Computed values

orthorhombic Fe₂OSe (No. 65), Br-on-O substitution, 1 in 8 / PBEsol / substitution energy: 3.62 eV